Simulation summary

Formula  System  Method  d_min(O_ads-Al_surf) [Å]
AlMe2(OiPr) adsorbed on bare NiAl(110)  undissociated, 1.08 molecules/nm²  rev-vdW-DF2  1.86